Simulation summary

crystal & space group & theory & bulk modulus [GPa] \\
\hline
Ca6Sn2O & Fm-3m & SG4 & 43 \\